Computed values

At the RPBE-D3//r²SCAN+rVV10 level, InMe3 adsorbed on fluorinated wurtzite ZnO(0001), with 5.6 bridging F per nm² (coverage 0.92 per nm², intact) (remark: not checked against measurements; the slab has an unscreened polarization field; at best metastable, as a reacted form is lower in r2SCAN+rVV10; a bond of the surface opens) shows an electronic adsorption energy ΔE$_{ads}$, exothermic negative of -1.34 eV.
At the rev-vdW-DF2 level, SiCl4 adsorbed on Ni/Si-terminated NiSi(111) precovered with 2.6 PF3 per nm² (1.16 nm² cell) (remark: this method missed its lab check on clean surfaces) shows an adsorbate binding energy (negative = attractive) of -0.38 eV and an adsorption energy difference from the bare surface (positive if weaker) of 0.02 eV.
At the rev-vdW-DF2 level, AlCl₃ adsorbed on the N(CH₃)₂-precovered Al-terminated Al₃Ti(110) surface (3.6 N(CH₃)₂/nm²) (lateral cell area: 1.4 nm²) (remark: this method missed its lab check on clean surfaces) shows an adsorbate binding energy (negative = attractive) of -1.73 eV and an adsorption energy difference from the bare surface (positive if weaker) of 0.34 eV.
At the HSE06-D3//r²SCAN+rVV10 level, HNMe2 adsorbed on Ge(100)-(2×1), with one SH and one H on each dimer, and every SH on the same side of the row (coverage 0.78 per nm², intact) (remark: not checked against measurements; at best metastable, as a reacted form is lower in r2SCAN+rVV10) shows an electronic adsorption energy ΔE$_{ads}$, exothermic negative of -0.44 eV.